Computed values

1. ScTi3Mn4 (Im-3m), no spin: r²SCAN volumetric mass density 6.27 g/cc, cohesive energy 3.70 eV per atom, Fermi-level density of states 1.632 per eV per atom
2. tetragonal W₂FePd (P4/mmm, No. 123): r²SCAN maximum local magnetic moment 2.09 μ_B, volume magnetization μ0M 0.00 T, spin polarization ratio at the Fermi energy (absolute value) 0.00 %, energetic preference for ferromagnetism over the lowest-lying alternative ordering -243 meV per magnetic atom
3. CsHgTeO3 (R-3m): r²SCAN cell volume per atom 24.6 Å^3/atom
4. cubic GGG (Ia3̄d, No. 230): r²SCAN (remark: the magnetic order is undecided) maximum local magnetic moment 6.88 μ_B, volume magnetization μ0M 0.00 T, energetic preference for ferromagnetism over the lowest-lying alternative ordering -1 meV per magnetic atom
5. Ba2Ag4O3 (R-3m): r²SCAN computed electronic band gap 0.00 eV
6. Hg3Cd4Te6I2 (P3m1), (11-20) surface: r²SCAN+rVV10 ionization energy 5.47 eV
7. SrZnTi2N4 (P213): r²SCAN magnetization M 0.00 μB per atom
8. tetragonal YCu (I4₁/amd, No. 141): r²SCAN volumetric mass density 5.84 g/cc, cohesive energy 4.22 eV per atom, Fermi-level density of states 0.847 per eV per atom